ZrTiSe4 (P2/m), neutral Se vacancy (next to 2 Ti and 1 Zr), under +2.4% of biaxial strain in the (100) plane, 24-atom cell, from the pure elements by DFT (LDA) (remark: doubtful: it includes the strain energy of another functional's geometry) → formation enthalpy 2.11 eV
rhombohedral CrIP (R3m, #160), atomically thin sheet, layer count 1 by rev-vdW-DF2 → DOS within ~0.2 eV of EF 0.646 states/eV per atom, spin polarization around the Fermi energy 99.17 %, largest local spin magnetic moment μ_spin 2.298 Bohr magnetons
monoclinic AsFeS (P21/c, #14), neutral As vacancy defect, relative to the pure elements, supercell of 36 atoms by DFT (PBEsol) → formation enthalpy 3.17 eV
orthorhombic MoNbSi8W2 (Cmmm, #65), (010) surface, 4.0 Å thin film by PET-OMat-S (machine-learned potential) → surface formation energy 2.16 J m-2
Ba2AgAuBi2 (P-6m2), (11-20) surface, 10.0 Å film by DFT (PBE) → surface formation energy 0.53 J m-2
tetragonal CaF4Mg (I41md, #109) by HSE06@PBE → calculated energy gap 8.79 eV
HfWO5 (Pmm2) by DFT (PBEsol) → lattice parameter a 3.846 Å, b-axis length 13.20 Å, lattice parameter c 3.868 Å
orthorhombic Al3N6ScY2 (Pmmm, #47) by DFT (PBE) → V/N 11.5 Å^3/atom